At the rev-vdW-DF2 level, (CH3)2NNH2(ads) → N(CH3)2(ads) + NH2(ads) on Cp-precovered Rh(111) (1.9 (Cp) per nm²) (surface cell area 1.57 nm²) (remark: this method missed its lab check on clean surfaces' barriers) shows an activation barrier from the adsorbed reactant of 0.30 eV.